Simulation summary

Task: estimate the DFT (r2SCAN) result for a Ga atom (bonded to 5 O; to 4 O without the defect; 2.27 Å from the defect) at interstitial H (charge -1; as a hydroxyl; nearest metals Ga at 2.3 Å, Zn at 2.4 Å, Ga at 2.6 Å, Ga at 3.1 Å and Zn at 3.2 Å) in a-GaZnO (Ga:Zn = 5:1) (remark: not checked against measurements; a learned potential made the glass; metals trap two of the electrons; without the cell's charged background, about 0.2 eV higher per unit of positive charge; with the core hole its sign may differ).
Answer: initial-state Ga 1s binding-energy shift (relative to its element's mean in the defect-free film) 0.32 eV and initial-state Ga 1s binding-energy shift (relative to the same atom without the defect) 0.11 eV